Computed values

crystal	space group	functional	result
MgTi$_{2}$C (magnesium titanium carbide)	R3m	PET-OMAD-S (machine-learned potential)	elastic constant C$_{44}$ 34.31 GPa; Poisson's ratio ν$_{H}$ in the Hill approximation 0.240
In4PAs3	R-3m	MACE-MPA-0 (machine-learned potential)	elastic constant C$_{44}$ 35.51 GPa; Poisson's ratio ν$_{H}$ in the Hill approximation 0.314; longitudinal wave speed c$_{L}$ in a polycrystal 3.989 km/s; S-wave velocity of the polycrystalline material 2.078 km/s; Θ$_{D}$ (elastic) 244.0 K
Sr$_{5}$Nb$_{4}$O$_{15}$ (strontium niobium oxide)	P$\bar{3}$m1	PET-OMAD-S (machine-learned potential)	elastic constant C$_{44}$ 32.99 GPa; Poisson's ratio ν$_{H}$ in the Hill approximation 0.317; longitudinal wave speed c$_{L}$ in a polycrystal 5.912 km/s; S-wave velocity of the polycrystalline material 3.058 km/s; Θ$_{D}$ (elastic) 431.8 K
RbCrVCl6	P312	PBEsol	elastic constant C$_{44}$ 7.33 GPa; maximum site-projected spin moment 3.029 μ_B; Poisson's ratio ν$_{H}$ in the Hill approximation 0.303; longitudinal wave speed c$_{L}$ in a polycrystal 3.582 km/s; S-wave velocity of the polycrystalline material 1.903 km/s; Θ$_{D}$ (elastic) 210.5 K
Ni-Au-Sn compound Ni$_{3}$AuSn$_{6}$	R$\bar{3}$m	MACE-MPA-0 (machine-learned potential)	elastic constant C$_{44}$ 38.09 GPa; Poisson's ratio ν$_{H}$ in the Hill approximation 0.326; longitudinal wave speed c$_{L}$ in a polycrystal 3.769 km/s; S-wave velocity of the polycrystalline material 1.913 km/s; Θ$_{D}$ (elastic) 232.9 K
Ba2AuO2Cl	R-3m	r2SCAN	elastic constant C$_{44}$ 12.27 GPa; Poisson's ratio ν$_{H}$ in the Hill approximation 0.359; longitudinal wave speed c$_{L}$ in a polycrystal 3.379 km/s; S-wave velocity of the polycrystalline material 1.583 km/s; Θ$_{D}$ (elastic) 179.1 K
Ni-Au-Zn compound Ni$_{3}$AuZn$_{2}$	P4/mmm	PET-OMat-S (machine-learned potential)	elastic constant C$_{44}$ 98.38 GPa; Poisson's ratio ν$_{H}$ in the Hill approximation 0.399; longitudinal wave speed c$_{L}$ in a polycrystal 4.247 km/s; S-wave velocity of the polycrystalline material 1.745 km/s; Θ$_{D}$ (elastic) 251.5 K
CsCuO (cesium copper oxide)	I4/mmm	r2SCAN	elastic constant C$_{44}$ 5.03 GPa; Poisson's ratio ν$_{H}$ in the Hill approximation 0.344; longitudinal wave speed c$_{L}$ in a polycrystal 2.894 km/s; S-wave velocity of the polycrystalline material 1.413 km/s; Θ$_{D}$ (elastic) 162.7 K
Y$_{5}$Sc$_{3}$P$_{8}$ (yttrium scandium phosphide)	R$\bar{3}$m	r2SCAN	elastic constant C$_{44}$ 75.61 GPa; Poisson's ratio ν$_{H}$ in the Hill approximation 0.217; longitudinal wave speed c$_{L}$ in a polycrystal 6.687 km/s; S-wave velocity of the polycrystalline material 4.019 km/s; Θ$_{D}$ (elastic) 476.6 K
Hg$_{2}$SSe	I$\bar{4}$2d	PBEsol	elastic constant C$_{44}$ 23.27 GPa; Poisson's ratio ν$_{H}$ in the Hill approximation 0.376; longitudinal wave speed c$_{L}$ in a polycrystal 3.103 km/s; S-wave velocity of the polycrystalline material 1.382 km/s; Θ$_{D}$ (elastic) 154.7 K
Ni-Ag-Cu compound NiAgCu$_{4}$	P$\bar{3}$m1	MACE-MPA-0 (machine-learned potential)	elastic constant C$_{44}$ 38.45 GPa; Poisson's ratio ν$_{H}$ in the Hill approximation 0.341; longitudinal wave speed c$_{L}$ in a polycrystal 4.580 km/s; S-wave velocity of the polycrystalline material 2.250 km/s; Θ$_{D}$ (elastic) 320.3 K
V$_{4}$AuCuC$_{2}$ (vanadium gold copper carbide)	P$\bar{6}$m2	PET-OMAD-S (machine-learned potential)	elastic constant C$_{44}$ 72.49 GPa; Poisson's ratio ν$_{H}$ in the Hill approximation 0.316; longitudinal wave speed c$_{L}$ in a polycrystal 5.799 km/s; S-wave velocity of the polycrystalline material 3.006 km/s; Θ$_{D}$ (elastic) 442.9 K
Zr$_{2}$SiGeO$_{8}$	I$\bar{4}$m2	HSE06	elastic constant C$_{44}$ 98.17 GPa; Poisson's ratio ν$_{H}$ in the Hill approximation 0.306; longitudinal wave speed c$_{L}$ in a polycrystal 8.368 km/s; S-wave velocity of the polycrystalline material 4.425 km/s; Θ$_{D}$ (elastic) 656.3 K
Y$_{2}$ScTe$_{2}$ (yttrium scandium telluride)	P4/mbm	MACE-MPA-0 (machine-learned potential)	elastic constant C$_{44}$ 47.15 GPa; Poisson's ratio ν$_{H}$ in the Hill approximation 0.282; longitudinal wave speed c$_{L}$ in a polycrystal 4.304 km/s; S-wave velocity of the polycrystalline material 2.373 km/s; Θ$_{D}$ (elastic) 264.0 K
CsNa5Bi2	P3m1	PBEsol	elastic constant C$_{44}$ 4.61 GPa; Poisson's ratio ν$_{H}$ in the Hill approximation 0.261; longitudinal wave speed c$_{L}$ in a polycrystal 2.410 km/s; S-wave velocity of the polycrystalline material 1.370 km/s; Θ$_{D}$ (elastic) 136.9 K
NaMg$_{2}$AlS$_{4}$ (sodium magnesium aluminum sulfide)	I$\bar{4}$2m	PBEsol	elastic constant C$_{44}$ 26.44 GPa; Poisson's ratio ν$_{H}$ in the Hill approximation 0.362; longitudinal wave speed c$_{L}$ in a polycrystal 5.516 km/s; S-wave velocity of the polycrystalline material 2.568 km/s; Θ$_{D}$ (elastic) 305.2 K